First-principles data

We ran r2SCAN on diffusion of the interstitial C along the coincidence interface of tetragonal MoSi2(110) with N-terminated TiN(111) (periodic interface cell with 4:9 surface cells, 0.1° between the lattices, TiN strain 0.9% × 0.6%) (remark: this method missed its lab check; an idealized interface; some host atoms leave their sites in the lowest form) and found that its segregation energy relative to the same defect in bulk MoSi2 (negative = favourable) is -3.61 eV.
When the recoil ejection of Ta from the surface of bare cubic TaN(100) (primary knock-on atom Ta, 0.35 Å deeper than the outermost atom, 5 Ta–N bonds to the slab, directed along the normal toward vacuum, 0.77 nm² cell, 0 K) is calculated with r2SCAN+rVV10 on r2SCAN geometries (remark: not checked against measurements; r2SCAN probably overstates the slab's magnetism), the frozen-geometry removal energy E_rem of neutral Ta is 9.72 eV.
When the exit-channel complex of the gas-phase GaH2(CH3) + AlH3 → GaH3 + AlH2(CH3) ligand exchange (2S+1 = 1) is calculated with ωB97X-D3(BJ), the entropy relative to the separated reactants at 298 K and 1 bar is -148.5 J/(mol K), the Ga···Al separation in the additional bonding contact between the reactants is 2.57 Å, the Ga-Al Mayer bond order (extra bond between the reactants) is 0.38, the Ga···H separation in the additional bonding contact between the reactants is 1.73 Å, the Ga-H Mayer bond order (extra bond between the reactants) is 0.49 and the H···Al separation in the additional bonding contact between the reactants is 1.76 Å.
When Mg on Hf's site next to interstitial H in HfO2 (Pca21) (charge 0, spin 1/2, about C1 symmetry, nucleus: Hf with 7 O at 2.02 to 2.27 Å, 2.27 Å from the atom with the most spin) is calculated with HSE06 (remark: this charge is never the stable one; the electron may be partly the host's own; the isotropic part lacks core polarization), the isotropic hyperfine coupling constant of ¹⁷⁷Hf is -14.7 MHz and the ¹⁷⁷Hf anisotropic hyperfine parameter b (A∥ = a + 2b) is -0.60 MHz.
We ran finite-field PBEsol on those unreacted O-H bonds that were held in place (4 per cell) around the step O-H* + Si(nPr)Cl3 → O-Si(nPr)Cl2* + HCl on SiO2 (amorphous, surface OH: 4.1 nm⁻²) (1.5 nm² supercell) (remark: not checked against measurements; one small patch, and a learned potential made the glass; the product may have lower forms; each bond is taken as a local mode) and found that its summed IR stretch intensity (after the step, E ⊥ surface) is 32 km/mol.
When palladium atoms randomly occupying molybdenum lattice sites in Mo (Im-3m) (12.0 defects per 100 lattice sites) is calculated with LDA on PBEsol geometries, the N(E_F) is 0.76 states/(eV atom).
We ran binary-encounter-Bethe (BEB) theory on G0W0 levels//ωB97X-D3(BJ) on gaseous YCp2H (name: bis(cyclopentadienyl)hydridoyttrium) (remark: not checked against measurements) and found that its electron-impact ionization rate constant (Maxwellian EEDF, T_e = 2 eV) is 1.6e-15 m³/s, its electron-impact ionization rate constant (Maxwellian EEDF, T_e = 3 eV) is 9.9e-15 m³/s, its electron-impact ionization rate constant (Maxwellian EEDF, T_e = 5 eV) is 5.2e-14 m³/s and its electron-impact ionization rate constant (Maxwellian EEDF, T_e = 10 eV) is 2.3e-13 m³/s.
When the reaction N2H4 → NH2* + NH2* (dissociative adsorption) on pristine Cu(110) surface (surface cell area 1.08 nm²) is calculated with r2SCAN+rVV10 (remark: this method missed its lab check on barriers; a structure isn't fully relaxed), the surface reaction barrier from the adsorbed reactant, E_act is 0.86 eV, the ΔE_TS with reactants at infinite separation as reference is -0.65 eV and the activation energy of the reverse reaction is 2.65 eV.
When a C atom (in a molecule with no bond to the surface; bonded to H, 2 C and Hf; one of 10 alike) of intact adsorbed HfCp2Cl2 on β-Si3N4(0001) surface with 6.0 NH2 and 6.0 NH groups per nm² (adsorbed at an areal density of 0.67/nm²) is calculated with HSE06 ΔSCF on r2SCAN+rVV10 geometries (remark: its lab check passed, but had no case like this), the C 1s BE (vs. E_vac of the adsorbate-free surface, one-point calibration to experiment) is 289.21 eV.
When the reaction GeCl4(g) → GeCl3* + Cl* (dissociative adsorption; GeCl3 goes to the Ge atom and Cl to the Sn atom) at the two atoms of one dimer (bare Ge and bare Sn) on hydrogen-passivated (2×1) reconstruction of the germanium (001) surface, outside the reaction site (surface cell area 2.56 nm²) is calculated with rev-vdW-DF2//r2SCAN+rVV10 (remark: r2SCAN+rVV10 missed its lab check on barriers; the saddle covers only part of the step), the surface reaction barrier from the adsorbed reactant, E_act is 0.17 eV and the ΔE_TS with reactants at infinite separation as reference is -0.26 eV.
We ran harmonic transition-state theory on r2SCAN+rVV10//rev-vdW-DF2 on AlH3(N(CH3)3)* → AlH3* + N(CH3)3* on the Pt(111) surface (remark: the same calculation in rev-vdW-DF2 missed its lab check on barriers; the path may rise further; it probably has a faster way to split; only an estimate, as no saddle converged; further bonds break past the saddle) and found that its decadic logarithm of the forward rate coefficient in s⁻¹ at 200 °C is 9.2, its decadic logarithm of the forward rate coefficient in s⁻¹ at 300 °C is 9.8, its decadic logarithm of the forward rate coefficient in s⁻¹ at 400 °C is 10.1, its log10 of the site-normalized backward rate constant in s⁻¹ at unit coverages, 300 °C is -20.7 and its reactive sticking coefficient at 300 °C (log10) is -0.5.
When the reaction Si-C + HCl → Si-Cl + H-C of one molecule with one Si-C bond in silicon oxycarbide (amorphous, 9 at% C, 0 at% H, model formula Si42C10O64) (r(Si–C) = 1.88 Å, one bond chosen for a low product energy, attacked SiO_3C_1, leaving CSi_4, angles to the bond 108°, 110°, 128°) is calculated with PBE0-D3(BJ) on r2SCAN+rVV10 geometries (remark: the glass is a bond-switching model; the highest of 2 saddles), the computed E_g(Γ) at the transition state is 6.29 eV.